[optB88-vdW//rev-vdW-DF2] CH₂CHO* → CH₂CO* + H* on Ir(111) (remark: the same calculation in rev-vdW-DF2 missed its lab check): E_a from the adsorbed reactant = 0.24 eV